Computed values

1. CoFeF7 (space group No. 2): r²SCAN formation energy -2.16 eV/atom
2. ScFeCo4 (space group No. 216): r²SCAN formation energy -0.14 eV/atom
3. Rh2CuBe3 (space group No. 164): r²SCAN formation energy -0.57 eV/atom
4. BiCoF6 (space group No. 132): r²SCAN+U formation energy -2.33 eV/atom
5. Rb2HgF6 (space group No. 139): r²SCAN formation energy -1.94 eV/atom
6. Mn2Fe5Al (space group P4/mmm): r²SCAN formation energy -0.05 eV/atom
7. NaRu2As2 (space group No. 139), spin-unpolarized: r²SCAN formation energy -0.42 eV/atom
8. CaFeO(BO3) (space group No. 40): r²SCAN formation energy -2.52 eV/atom
9. Be3CoN3 (space group No. 194): r²SCAN formation energy -0.74 eV/atom
10. Ca4Bi2N (space group No. 139): PBE formation energy -0.91 eV/atom
11. Ca2MgWO6 (space group No. 146): r²SCAN formation energy -2.99 eV/atom
12. TiFe6Al6 (space group No. 191): r²SCAN formation energy -0.28 eV/atom
13. MnTaWO6 (space group No. 102): r²SCAN+U formation energy -2.56 eV/atom
14. Sr2Sb (space group No. 189): r²SCAN formation energy -0.97 eV/atom
15. Hg (space group P63/mmc): r²SCAN formation energy 0.00 eV/atom
16. Ra2Sr(O2)3 (space group No. 71): HSE06 formation energy -1.79 eV/atom